Simulation summary

| compound | symmetry | case | theory | remark | result |
|---|---|---|---|---|---|
| Li2RhAl | F-43m | r2SCAN structure | LAK | - | resistivity–mean free path product, constant-λ approximation 9.48 ×10⁻¹⁶ Ω m² |
| gas-phase reaction Zr(MeCp)(NMe2)3 → Zr(MeCp)H(NMe2)2 + MeN=CH2 | - | - | CCSD(T)//PBE0-D3(BJ) | not checked against measurements; the saddle lies below the separated products | ΔH‡_298K for a single step 174.0 kJ/mol |
| α-Ga$_{2}$O$_{3}$ | - | $\mathrm{Mo_{Ga}}$ | HSE06 hybrid DFT | this charge state isn't settled | r$_{min}$(Mo–O), charge state q = +3 1.79 Å; magnitude of the Mo displacement from its lattice site for defect charge +3 0.04 Å; r$_{min}$(Mo–O), charge state q = +2 1.79 Å; magnitude of the Mo displacement from its lattice site for defect charge +2 0.07 Å; r$_{min}$(Mo–O), charge state q = +1 1.95 Å; magnitude of the Mo displacement from its lattice site for defect charge +1 0.06 Å |
| clean (111) surface of iridium | - | surface Ir atom (bonded to H and 9 Ir, and to C of the adsorbate; level with the adsorbate-free surface's top heavy atom) beside intact adsorbed RuCp2, coverage 0.98 per nm² | r2SCAN on r2SCAN+rVV10 geometries | partly dissociated, with a bond stretched by over 18%; at best metastable, as a reacted form is lower | ground-state partial charge on Ir from Bader analysis 0.00 e; Bader charge of Ir with the core hole (hole charge included) -0.15 e |